Simulation summary

[r²SCAN] ordered In0.2Ga0.8N [I-4m2]: density ρ = 6.32 g/cm³, signed distance to the hull of all other phases (positive above) = 38 meV per atom, E_coh = 4.25 eV/atom
[r²SCAN] ScMo2 intermetallic [P6_3/mmc]: density ρ = 7.25 g/cm³, signed distance to the hull of all other phases (positive above) = 37 meV per atom, E_coh = 5.06 eV/atom, total density of states (TDOS) at EF = 1.07 per eV per atom
[r²SCAN] defect pyrochlore TlTaO3: density ρ = 9.49 g/cm³, signed distance to the hull of all other phases (positive above) = -58 meV per atom, E_coh = 6.16 eV/atom
[r²SCAN] BeGeAs2 [I-42d]: density ρ = 4.85 g/cm³, signed distance to the hull of all other phases (positive above) = -65 meV per atom, E_coh = 3.59 eV/atom
[r²SCAN] CdGa2GeAs4 [I-42m]: density ρ = 5.41 g/cm³, signed distance to the hull of all other phases (positive above) = 12 meV per atom, E_coh = 3.05 eV/atom
[r2SCAN+D4] platinum(IV) sulfide [R-3m]: density ρ = 7.18 g/cm³, signed distance to the hull of all other phases (positive above) = 7 meV per atom; vs lab value: PtS2 (hexagonal, P-3m1): density 7.66 g/cm³ (powder)
[r2SCAN+rVV10] magnesium zirconium nitride (Mg3Zr4N7) [I4/mmm]: density ρ = 5.58 g/cm³, signed distance to the hull of all other phases (positive above) = 25 meV per atom, E_coh = 6.20 eV/atom, total density of states (TDOS) at EF = 0.10 per eV per atom
[r²SCAN] RuRh3Al4 [Im-3m]: density ρ = 8.16 g/cm³, signed distance to the hull of all other phases (positive above) = -8 meV per atom, E_coh = 5.73 eV/atom, total density of states (TDOS) at EF = 0.19 per eV per atom
[r²SCAN] potassium vanadium chloride (KVCl6) [C2/c]: density ρ = 2.49 g/cm³, signed distance to the hull of all other phases (positive above) = 18 meV per atom, E_coh = 3.14 eV/atom
[r2SCAN+rVV10] scheelite-type NaIO4 [I41/a]: density ρ = 4.38 g/cm³, signed distance to the hull of all other phases (positive above) = 107 meV per atom, E_coh = 3.08 eV/atom; vs lab value: density 4.12 g/cm³ (tetragonal, single crystal)
[r²SCAN] calcium bismuth oxide (CaBi2O4) [P1]: density ρ = 7.19 g/cm³, signed distance to the hull of all other phases (positive above) = 24 meV per atom, E_coh = 4.42 eV/atom
[r²SCAN] wurtzite-derived zinc silicon nitride: density ρ = 4.91 g/cm³, signed distance to the hull of all other phases (positive above) = -207 meV per atom, E_coh = 4.88 eV/atom
[r2SCAN+rVV10] cesium bismuth antimonide (CsBiSb) [C2/m]: density ρ = 5.81 g/cm³, signed distance to the hull of all other phases (positive above) = 32 meV per atom, E_coh = 2.43 eV/atom
[r²SCAN] strontium aluminum vanadium oxide (Sr2AlVO6) [Fm-3m]: density ρ = 5.30 g/cm³, signed distance to the hull of all other phases (positive above) = 78 meV per atom, E_coh = 6.01 eV/atom
[r2SCAN+rVV10] GaF [P4/nmm]: density ρ = 4.86 g/cm³, E_coh = 3.61 eV/atom, total density of states (TDOS) at EF = 0.051 per eV per atom
[r2SCAN+rVV10] BPSe4 [I222]: density ρ = 3.94 g/cm³, signed distance to the hull of all other phases (positive above) = 66 meV per atom, E_coh = 3.53 eV/atom